Simulation summary

PtCo3Fe3Mn [P4mm]; PBEsol+DMFT (remark: not the ground state); maximum PM-phase persistent d-shell moment: 3.248 μ_B; largest instantaneous d-shell magnetic moment: 3.489 μ_B
Al2Co3Cu [P4/mmm]; PBEsol+DMFT; maximum PM-phase persistent d-shell moment: 0.375 μ_B; largest instantaneous d-shell magnetic moment: 1.418 μ_B; quasiparticle mass renormalisation: 1.644
Ti2AlN [P63/mmc], -1.5% biaxial strain in the (11-20) plane; PBEsol+DMFT; maximum PM-phase persistent d-shell moment: 0.067 μ_B; largest instantaneous d-shell magnetic moment: 1.553 μ_B; quasiparticle mass renormalisation: 1.160
MnAgIn2Te4 [I-42m], +3% biaxial strain in the (001) plane; PBEsol+DMFT; maximum PM-phase persistent d-shell moment: 4.005 μ_B; largest instantaneous d-shell magnetic moment: 4.069 μ_B
Sn5Co4Fe [P4/mmm]; PBEsol+DMFT; maximum PM-phase persistent d-shell moment: 0.846 μ_B; largest instantaneous d-shell magnetic moment: 1.841 μ_B; quasiparticle mass renormalisation: 1.772
MoGe2 [P6222]; PBEsol+DMFT; maximum PM-phase persistent d-shell moment: 0.000 μ_B; largest instantaneous d-shell magnetic moment: 1.726 μ_B; quasiparticle mass renormalisation: 1.073
Co3Mn2Si [Cmmm], biaxial ε∥ = -3%, (001) plane; PBEsol+DMFT; maximum PM-phase persistent d-shell moment: 3.305 μ_B; largest instantaneous d-shell magnetic moment: 3.515 μ_B
Co4NiRu [C2/m]; PBEsol+DMFT; maximum PM-phase persistent d-shell moment: 1.105 μ_B; largest instantaneous d-shell magnetic moment: 1.747 μ_B; quasiparticle mass renormalisation: 2.573
AlFeMn2Nb2 [Cmcm]; PBEsol+DMFT; maximum PM-phase persistent d-shell moment: 1.010 μ_B; largest instantaneous d-shell magnetic moment: 2.228 μ_B; quasiparticle mass renormalisation: 2.248
copper(II) hexafluorozirconate [P-1]; PBEsol+DMFT; maximum PM-phase persistent d-shell moment: 0.960 μ_B; largest instantaneous d-shell magnetic moment: 0.982 μ_B
Rb2CoF4 [I4/mmm], -2% uniaxial strain along [110]; PBEsol+DMFT; maximum PM-phase persistent d-shell moment: 2.929 μ_B; largest instantaneous d-shell magnetic moment: 2.941 μ_B
Pd3Co2In2 [C2/m], +1.5% biaxial strain in the (100) plane; PBEsol+DMFT; maximum PM-phase persistent d-shell moment: 1.335 μ_B; largest instantaneous d-shell magnetic moment: 1.764 μ_B; quasiparticle mass renormalisation: 3.871
MnGeO2 [P4/nmm]; PBEsol+DMFT; maximum PM-phase persistent d-shell moment: 4.781 μ_B; largest instantaneous d-shell magnetic moment: 4.804 μ_B
Al2GaFe5 [P42/mmc]; PBEsol+DMFT; maximum PM-phase persistent d-shell moment: 2.178 μ_B; largest instantaneous d-shell magnetic moment: 2.513 μ_B
Fe13Ge3 [Pm-3m], [111] axis strained uniaxially by -3%; PBEsol+DMFT; maximum PM-phase persistent d-shell moment: 2.282 μ_B; largest instantaneous d-shell magnetic moment: 2.554 μ_B
InCoHf2 [P4/mmm]; PBEsol+DMFT; maximum PM-phase persistent d-shell moment: 0.559 μ_B; largest instantaneous d-shell magnetic moment: 1.510 μ_B; quasiparticle mass renormalisation: 1.414
CoNi4Ag3 [P4mm], -1.5% biaxial strain in the (100) plane; PBEsol+DMFT; maximum PM-phase persistent d-shell moment: 1.549 μ_B; largest instantaneous d-shell magnetic moment: 1.822 μ_B
CoRh7 [Fm-3m]; PBEsol+DMFT (remark: not the ground state); maximum PM-phase persistent d-shell moment: 0.953 μ_B; largest instantaneous d-shell magnetic moment: 1.716 μ_B; quasiparticle mass renormalisation: 1.496
vanadium monoselenide [P63/mmc], biaxial ε∥ = +2.4%, (10-10) plane; PBEsol+DMFT (remark: not the ground state); maximum PM-phase persistent d-shell moment: 2.972 μ_B; largest instantaneous d-shell magnetic moment: 3.114 μ_B
Ga10NiLa2 [I4/mmm], biaxial ε∥ = +2%, (100) plane; PBEsol+DMFT; maximum PM-phase persistent d-shell moment: 0.039 μ_B; largest instantaneous d-shell magnetic moment: 0.985 μ_B; quasiparticle mass renormalisation: 1.042
Ti2WMn3 [P4/mmm]; PBEsol+DMFT; maximum PM-phase persistent d-shell moment: 0.482 μ_B; largest instantaneous d-shell magnetic moment: 1.966 μ_B; quasiparticle mass renormalisation: 1.404
Tl-2212 (Tl2Cu2CaBa2O8), at a pressure of 16 GPa; PBEsol+DMFT; maximum PM-phase persistent d-shell moment: 0.095 μ_B; largest instantaneous d-shell magnetic moment: 0.716 μ_B; quasiparticle mass renormalisation: 1.317
Pd4MnTiHf6 [I4mm]; PBEsol+DMFT (remark: not the ground state); maximum PM-phase persistent d-shell moment: 2.952 μ_B; largest instantaneous d-shell magnetic moment: 3.281 μ_B
Cu3Ti2 [Cmcm], [001], [100] shear strain component = +4.5%; PBEsol+DMFT; maximum PM-phase persistent d-shell moment: 0.421 μ_B; largest instantaneous d-shell magnetic moment: 1.714 μ_B; quasiparticle mass renormalisation: 1.393
Pd4Pt2Cu2Co [Imm2]; PBEsol+DMFT; maximum PM-phase persistent d-shell moment: 1.778 μ_B; largest instantaneous d-shell magnetic moment: 1.964 μ_B
PdCoFe10 [C2/m], [010] axis strained uniaxially by +1%; PBEsol+DMFT; maximum PM-phase persistent d-shell moment: 2.356 μ_B; largest instantaneous d-shell magnetic moment: 2.650 μ_B
AlPtCoTi [F-43m], [001] axis strained uniaxially by +2.4%; PBEsol+DMFT; maximum PM-phase persistent d-shell moment: 1.065 μ_B; largest instantaneous d-shell magnetic moment: 1.592 μ_B
Ca3Cu2O5 [Immm], -1% biaxial strain in the (010) plane; PBEsol+DMFT (remark: doubtful: the run may have ended in a false, metastable or unconverged electronic or spin state); maximum PM-phase persistent d-shell moment: 0.489 μ_B; largest instantaneous d-shell magnetic moment: 0.854 μ_B; quasiparticle mass renormalisation: 4.537
cobalt digermanide [I4/mmm]; PBEsol+DMFT; maximum PM-phase persistent d-shell moment: 0.162 μ_B; largest instantaneous d-shell magnetic moment: 1.402 μ_B; quasiparticle mass renormalisation: 1.290
TaCo2Si2 [I4/mmm], biaxial ε∥ = -2.4%, (100) plane; PBEsol+DMFT; maximum PM-phase persistent d-shell moment: 0.111 μ_B; largest instantaneous d-shell magnetic moment: 1.325 μ_B; quasiparticle mass renormalisation: 1.217
InMoTiC [P63mc]; PBEsol+DMFT; maximum PM-phase persistent d-shell moment: 0.100 μ_B; largest instantaneous d-shell magnetic moment: 1.752 μ_B; quasiparticle mass renormalisation: 1.101
Al5FeMn4 [P4/mmm]; PBEsol+DMFT; maximum PM-phase persistent d-shell moment: 2.243 μ_B; largest instantaneous d-shell magnetic moment: 2.746 μ_B